Computed values

[harmonic transition-state theory on RPBE//rev-vdW-DF2] reaction Ru(C2H5)Cp(CO)2* → Ru(C2H5)Cp(CO)* + CO* on Ru(10-15) precovered with 8.9 NH per nm², 1.69 nm² surface supercell (remark: may be too fast, as any rise to the separated fragments isn't counted; the reactant is unbound in this method, so this means little): log10(kf/s⁻¹) at 200 °C = 10.8, log10(kf/s⁻¹) at 300 °C = 11.3, log10(kf/s⁻¹) at 400 °C = 11.6
[rev-vdW-DF2] C2H2 adsorbed on Ru/Si-terminated CsCl-type RuSi(110) precovered with 9.3 SiCl per nm², 0.97 nm² surface supercell (remark: the surface itself rearranges; the layer rearranges into a lower form than its reference; the layer has a lower arrangement that the search missed): nearest surface Si distance from adsorbate C = 1.87 angstrom, nearest surface Ru distance from adsorbate C = 2.23 angstrom, largest C-H bond length inside the adsorbate = 1.11 angstrom, C–C bond distance in the adsorbate = 1.46 angstrom
[PBEsol ΔSCF on r2SCAN geometries] amorphous Al2O3 between Pt(111) electrodes, O atom (bonded to 3 Al at 1.81 to 1.84 Å; 4.4 Å into the amorphous Al2O3 from the electrode's outer plane) in a stack (remark: atoms' shifts narrowly missed their lab check; one small model of the interface; the oxide's binding energies are probably too high): O 1s XPS peak position in binding energy (EF = 0, calibrated to one measured peak) = 531.06 eV
[LAK on r2SCAN geometries] non-crystalline In–Ga–Zn oxide with [In]:[Ga]:[Zn] = 3:1:1, O atom (bonded to 2 In and 2 Zn; 2.49 Å from the defect) at interstitial H (charge +1; as a hydroxyl; nearest metals Zn at 2.3 Å, Zn at 2.5 Å, In at 2.6 Å, In at 2.8 Å and In at 2.8 Å) (remark: such values missed their lab check; a learned potential made the glass; includes a lasting rearrangement of the glass): electric quadrupole coupling constant C_Q of the O-17 nucleus = 3.18 MHz
[r2SCAN+rVV10] polar orthorhombic (Pca21) Hf0.5Zr0.5O2 with Se on 6.25% of the anion sites, stress-free, one quasi-random Hf16Zr16O60Se4 cell, single domain, axis 1 the long one and 3 along the polarization as counted from fluorite: frozen-ion piezoelectric constant e33 = 0.46 C m⁻², e33 − e33^(0), with e33^(0) the clamped-ion term = -1.66 C m⁻², elastic stiffness coefficient C33, clamped-ion contribution = 386 GPa
[r2SCAN+rVV10//rev-vdW-DF2] reaction Rh(acac)(cod)* → Rh(cyclo[CH2CH2CHCHCH2CHCHCH])(acac)* + H* on Rh(211) precovered with 4.5 Si per nm², 1.78 nm² cell, acac: acetylacetonate, cod: 1,5-cyclooctadiene (remark: the same calculation in rev-vdW-DF2 missed its lab check on clean surfaces' barriers; the slab's lower magnetic state isn't used): ETS − EIS, with the adsorbed reactant as initial state = 1.01 eV, ETS relative to the gas-phase reactant = -3.01 eV
[HSE06] HfO₂/SiO₂ (IL)/Si(001), O atom (bonded to 1 Si at 1.60 Å and 1 Hf at 2.01 Å with an angle of 129°; 1.9 Å from the defect's centre; 1.0 Å into the amorphous HfO2 from the SiO2/HfO2 interface nearest the channel's upper face) at an O vacancy (charge +2; 2.7 Å into the amorphous HfO2 from the SiO2/HfO2 interface nearest the channel's upper face) in a stack (remark: one small model of the interface): q_IAO(O) in the ground state = -0.87 e
[RPBE//rev-vdW-DF2] Mo(N(CH₃)₂)4 adsorbed on the Mo(321) surface carrying 10.8 preadsorbed H atoms per nm², 1.67 nm² surface supercell (remark: the same calculation in rev-vdW-DF2 missed its lab check on clean surfaces; an adsorbed state may be short-lived): adsorption energy penalty vs. the clean surface (positive = weaker binding) = 1.37 eV
[optB88-vdW//rev-vdW-DF2] CHCHCH* → C₂H₂* + CH* on Al-terminated Ni₂Al₃(10-11) (remark: not checked against measurements): energy of reaction with all species adsorbed separately = -0.72 eV
[r2SCAN with half a core hole] amorphous In-Zn-O with In:Zn = 1:2, O atom (neighbours Zn at 1.94 Å (which has 4 O), Zn at 1.98 Å (4 O), Zn at 2.00 Å (4 O), In at 2.16 Å (6 O)), undefected host, quenched structure no. 3, broadening width 1 eV, energies corrected to reproduce the experimental peak in ZnO (remark: such values missed their lab check; a learned potential made the glass): rising-edge energy at 0.25 Mb in the O K-edge absorption spectrum = 532.09 eV, absorption-weighted mean photon energy ⟨E⟩ at the O K edge from 528 to 548 eV = 538.90 eV, oxygen K-edge absorption peak energy (1st of 3 peaks) = 534.2 eV, O K-edge XAS peak position (peak 2 of 3) = 537.3 eV, hν at O K-edge XAS peak 3 of 3 = 547.0 eV
[r2SCAN with semicore states] amorphous In-Zn oxide (In:Zn = 1:3), Zn atom (bonded to 4 O at 2.00 to 2.08 Å), defect-free, quenched sample 5 (remark: such values missed their lab check; a learned potential made the glass): C_Q(⁶⁷Zn) = 13.3 MHz
[binary-encounter-Bethe (BEB) theory on G0W0 levels//ωB97X-D3(BJ)] gaseous VOCl2, name: dichlorooxovanadium (remark: not checked against measurements): peak electron-impact total ionization cross section (TICS) = 11.3 Å², electron energy at which the ionization cross section peaks = 78 eV
[r2SCAN] amorphous In-Ga-Zn oxide (In:Ga:Zn = 10:1:1), In atom (neighbours O at 2.00, 2.08, 2.09, 2.15 and 2.59 Å; nearest metal Zn at 3.06 Å; 3.72 Å from the defect) at an O vacancy (charge +1; the missing O was bonded to 3 In; nearest metals In at 2.2 Å, In at 2.3 Å, In at 2.8 Å, Zn at 3.6 Å and In at 3.7 Å) (remark: not checked against measurements; a learned potential made the glass; it may ionize in a larger cell; this method's Ga and In couplings were 30 to 70% too small in two measured radicals; the isotropic part lacks core polarization; this form is never the stable one in HSE06): isotropic hyperfine parameter a for In-115 = 80.0 MHz, smallest-magnitude principal value of the ¹¹⁵In hyperfine tensor = 79.0 MHz, A_mid(¹¹⁵In) (hyperfine principal value of intermediate magnitude) = 79.9 MHz, ¹¹⁵In A-tensor principal value (largest by absolute value) = 81.2 MHz
[r2SCAN with semicore states] amorphous In-Ga oxide (In:Ga = 1:2), O atom (bonded to 1 In and 3 Ga at 1.90 to 2.24 Å), defect-free, quenched sample 3 (remark: such values missed their lab check; a learned potential made the glass): electric quadrupole coupling constant C_Q of the O-17 nucleus = 1.61 MHz
[HSE06] zinc-blende gallium phosphide, tantalum dopant on a gallium site, M_tot = 1 μ_B at q = +1, M_tot = 2 μ_B at q = 0 (remark: such values missed their lab check): emission linewidth at 0 K for electron capture by the +1 charge state = 0.13 eV, PL band width W(0 K) for hole capture by the 0 state = 0.13 eV
[r2SCAN molecular dynamics] α-Al₂O₃(0001), initially bare, with O replaced by 2 Cl at 2.9 per nm², recoil ejection of AlCl from the surface, kick along the outward normal to the group fragment of 1 Al and 1 Cl as a whole, which has 2 Al-O and 2 Al-Cl bonds to the surface and whose Al lies 1.64 Å below the highest atom, 1.37 nm² cell at 0 K, one trajectory after a recoil of 9.496 eV (remark: may be off, as the trajectory didn't conserve energy well): potential energy change at 9.61 fs = 1.28 eV, potential energy change at 21.25 fs = 2.41 eV, potential energy change at 34.69 fs = 3.10 eV, potential energy change at 48.77 fs = 4.27 eV, potential energy change at 64.82 fs = 5.35 eV, potential energy change at 84.37 fs = 5.15 eV
[r2SCAN+rVV10] vacuum-separated ZrO₂ (101) slab containing 8 cation planes and constructed from the non-centrosymmetric orthorhombic structure (space group Pca2_1), polar axis along c, 1 O replaced by NH on each surface per 37 Å² cell (remark: not checked against measurements; it may have no barrier to the lower form; sensitive to the arrangement of H; only metastable): vacuum level of the positively polarized surface relative to the negatively polarized surface = -1.60 eV
[LAK on r2SCAN geometries] non-crystalline In–Ga–Zn oxide with [In]:[Ga]:[Zn] = 2:1:2, O atom (bonded to 2 In and 1 Ga at 1.84 to 2.18 Å), quenched structure 5, no defects (remark: such values missed their lab check; a learned potential made the glass): electric quadrupole coupling constant C_Q of the O-17 nucleus = 4.50 MHz
[HSE06 on r2SCAN+rVV10 geometries] Cd-substituted wurtzite ZnS (8.33% cation-site substitution), zero stress, single Zn₄₄Cd₄S₄₈ SQS, lowest-energy unconstrained switching path found, 48 f.u. reversed: calculated Eg (at the transition state) = 3.3 eV
[PBEsol on rescaled r2SCAN geometries] ScAl (No. 221), isolated 0.95 nm thick (110) slab, 4 atomic layers thick, [1-10] transport direction, T = 300 K (remark: not checked against measurements): ballistic conductance per unit width = 4.87 G₀/nm, ballistic electrical conductance divided by cross-section area = 0.399 ×10¹⁵ S/m², bulk-normalized ballistic conductance per area = 1.05, relative conductivity σ/σ_bulk (constant-τ approximation, same τ for both) = 0.638
[optB86b-vdW on r2SCAN geometries] NbN (P-6m2), Cr migration by the interstitial mechanism (remark: not checked against measurements): 3D migration barrier = 2.89 eV, highest saddle-point energy along the Cr diffusion path relative to bulk Cr = 10.33 eV
[r2SCAN] wurtzite ZnO (P63mc), Mg on Zn's site next to Si on Zn's site, charge +2, Cs symmetry, local vibrational mode: the 4th highest of 9 found about its light atoms, mostly of atoms other than the defect's Si and Mg (remark: its lab check passed, but had no case like this; further local modes may be missing): harmonic wavenumber = 772 1/cm
[PBEsol on HSE06 geometries] HZO (No. 7), aluminum dopant on a hafnium site next to a tungsten dopant on a hafnium site, polar orthorhombic phase, Hf and Zr in alternate (001) planes, charge -2, spin 3/2, about C1 symmetry, nucleus: O with 1 Zr at 2.11 Å, 1 W at 2.13 Å and 1 Hf at 2.14 Å, 2.13 Å from the atom with the most spin (remark: the sign means little, as η is near 1): ¹⁷O quadrupole coupling constant = -2.02 MHz
[rev-vdW-DF2] (101) surface of α-cristobalite SiO₂ with 4.9 Q³ silanols/nm², band of the O-H stretch of weakly hydrogen-bonded OH bonded to Si (the lower in wavenumber of 2 such; 2 modes per cell) at the reacting site before the step O-H* + HfBr4 → O-HfBr3* + HBr, 1.6 nm² supercell (remark: not checked against measurements): IR intensity per cell with the field normal to the surface = 34 km/mol
[r2SCAN+rVV10 on r2SCAN geometries] TiN(100) slab, bare before N was replaced by 3 F at 5.6 per nm², recoil ejection of F from the surface, F atom 2.81 Å below the topmost atom, with 3 F-Ti bonds to the surface, recoil along the outward surface normal, 0.71 nm² cell, 0 K (remark: not checked against measurements): unrelaxed removal energy of neutral F (all atoms fixed) = 6.81 eV
[optB88-vdW on rev-vdW-DF2 geometries] uncoated AlN(10-10) substrate, ordered monolayer of the amine C6H7N (R-NH2 → RNH2*, R = phenyl) (remark: this kind of calculation missed its lab check; at one density or more, protons moved, so the layer isn't quite the equation's product): SAM packing density with the lowest energy per adsorbate (2.59 vs 3.24 vs 4.32) = 3.24 molecules/nm²
[HSE06 on r2SCAN+rVV10 geometries] P-doped γ-InSe (space group R3m), 6.25% P on the Se sublattice, 1.1×10²¹ cm⁻³, no SOC, bulk layered, periodic neutral dopants at the undoped r2SCAN+rVV10 lattice constants, 3m site beside 3 In, lower half of the layer in z (remark: this method missed its lab check; another form is close in energy, and other methods may prefer it): calculated carrier-induced bandgap shift at matched hole density (undoped host, uniform neutralising background) = -0.054 eV, absorption-edge upshift ΔE (undoped host + jellium, same hole concentration p) = 0.900 eV, m*_opt (undoped host + jellium, same hole concentration) = 0.616 m₀, unscreened plasma energy of the undoped host at the same hole concentration with a jellium background = 1.54 eV
[r2SCAN] amorphous Ga-Zn-O with Ga:Zn = 1:2, Ga atom (neighbours O at 1.87, 1.89 and 1.91 Å; H at 1.52 Å; nearest metal Zn at 2.87 Å; 1.52 Å from the defect) at interstitial H (charge -1; as H on metal; nearest metals Ga at 1.5 Å, Ga at 2.6 Å, Zn at 2.9 Å, Zn at 3.0 Å and Ga at 3.1 Å) (remark: such values missed their lab check; a learned potential made the glass; usually not the lowest form at this charge; includes a lasting rearrangement of the glass): C_Q (e²qQ/h) of ⁷¹Ga = -30.6 MHz, electric-field-gradient (EFG) asymmetry η = 0.67
[HSE06 ΔSCF on r2SCAN geometries] amorphous InGaZnO4 of low density (4.75 g/cm³), O atom (neighbours Ga at 2.01 Å (which has 4 O), Zn at 2.05 Å (4 O), Zn at 2.06 Å (4 O), In at 2.23 Å (6 O); 2.28 Å from the defect) at an O vacancy (charge +2; the missing O was bonded to 2 Ga and 2 Zn; nearest metals Ga at 1.7 Å, Zn at 2.1 Å, Ga at 2.5 Å, Zn at 2.7 Å and Ga at 3.1 Å) (remark: not checked against measurements; a learned potential made the glass; includes a lasting rearrangement of the glass; without the cell's charged background, about 0.2 eV higher per unit of positive charge): O 1s XPS binding energy shift vs. the mean over O atoms in the defect-free film = 0.50 eV
[PBE0-D3(BJ) on r2SCAN+rVV10 geometries] amorphous ZrSiO4, reaction Si-O + H2 → Si-H + H-O of one molecule with one Si-O bond, at one 1.67 Å bond picked as typical, with the attacked Si bonded to 4 O, and the leaving O to 1 Si and 2 Zr at angles of 126° and 129° to the bond (remark: barely checked against measurements; a learned potential made the glass; probably about 0.2 eV too low, to judge by coupled cluster on molecules; the search is unsure in glasses with a metal): saddle-point energy (isolated molecule + pristine glass taken as zero) = 2.42 eV
[PBEsol] cobalt (No. 194), 2D triangular Co_10 cluster adsorbed on the (0001) facet, unreconstructed, monolayer-high, unfaulted stacking, 6×6 supercell, A-type step edges (square microfacets): work function = 4.6 eV
[r2SCAN+rVV10] β-Si₃N₄(0001) with 6.0 NH₂/nm² and 6.0 NH/nm², band of the symmetric N-H stretch of weakly hydrogen-bonded NH2 bonded to Si (one mode per cell) at the reacting site after the step Ru(chd)(CO)3 → Ru(chd)(CO)2* + CO (chd = 1,3-cyclohexadiene), 1.5 nm² supercell (remark: such values missed their lab check in r2SCAN+rVV10; the product may have lower forms; rough for a hydrogen-bonded group): anharmonic frequency (Morse estimate) = 3365 1/cm